First-principles data

Formula; Symmetry; System; Functional; Remark; Result
BaCoSi; P4/nmm; neutral Ba interstitial, 24-atom cell; TM; -; "density of electronic states g(E) within roughly 0.4 eV on either side of the Fermi level 0.714 states/eV per atom; maximum atom-resolved spin moment 0.001 μB"
La2Au; Pnma; Ni substituting for Au, 1 in 8; DFT-r2SCAN; -; density of electronic states g(E) within roughly 0.4 eV on either side of the Fermi level 0.914 states/eV per atom
Sn7Ge4Si; P3m1; neutral Sn vacancy (site 7 of 7), 36-atom cell; DFT-r2SCAN; -; density of electronic states g(E) within roughly 0.4 eV on either side of the Fermi level 0.252 states/eV per atom
OsPuB4; Cmmm; Co_Os center, 1 in 4; DFT-PBEsol; not the ground state; "density of electronic states g(E) within roughly 0.4 eV on either side of the Fermi level 0.893 states/eV per atom; spin polarization around the Fermi energy 65.74 %; total spin magnetic moment of the cell 17.68 μB; maximum atom-resolved spin moment 4.090 μB"
Ti2Zr2GeSi; P4mm; Ar_i[0] center, 24-atom cell; DFT-PBEsol; -; density of electronic states g(E) within roughly 0.4 eV on either side of the Fermi level 0.697 states/eV per atom
WNbTiN3; P3m1; Nb_W[0] center, 24-atom cell; DFT-PBEsol; -; density of electronic states g(E) within roughly 0.4 eV on either side of the Fermi level 0.313 states/eV per atom
Si4C3Ge; Pmm2; N substituting for C (site 2 of 2), 8.33% N; DFT-PBEsol; doubtful: the cells may differ in a second way, such as a distortion that only some of them made, so their differences needn't come from the stated change; density of electronic states g(E) within roughly 0.4 eV on either side of the Fermi level 0.098 states/eV per atom
Sr2NiAuN; P4/mmm; neutral N vacancy, 30-atom cell; DFT-PBEsol; -; density of electronic states g(E) within roughly 0.4 eV on either side of the Fermi level 0.542 states/eV per atom